Computed values

With DFT-LDA, we obtain for a neutral O vacancy (site 1 of 4) in GeSiO4 in No. 4 (24-atom host supercell, chemical potentials taken from the elemental phases) (remark: doubtful) a defect formation enthalpy ΔH_f of 5.35 eV.

With HSE, we obtain for the Ge2Si (1 0 0) surface in No. 31 (H-terminated 7.8 Å slab) a calculated minimum vertical band gap of 1.918 eV.

With PBE+D3(BJ), we obtain for a free-standing 2D crystal of As2Se3 in No. 14 (3-layer) a cleaving energy of 0.48 J/m².

With r²SCAN, we obtain for K2AlBZrO6 in R3m (remark: doubtful) a direction-averaged hole mass m_h (harmonic mean) of 1.833 m₀.

With r²SCAN, we obtain for a free-standing 2D crystal of InTe an ionization energy of 5.28 eV.

Calculations on the ScGaN2 (11-20) surface in No. 156 (5.1 Å thick) with PET-OMAD-S (machine-learned potential) yield a surface energy per unit area of 1.52 J/m².

With r²SCAN, we obtain for a neutral Zn interstitial in Mg2CdZnO4 in No. 156 (32-atom host supercell, chemical potentials taken from the elemental phases) a defect formation enthalpy ΔH_f of 2.26 eV.

Calculations on the Au2Cu (0001) surface in No. 164 (13.3 Å thick) with GGA-PBE (remark: doubtful: it includes the strain energy of another functional's geometry) yield a surface energy per unit area of 0.52 J/m².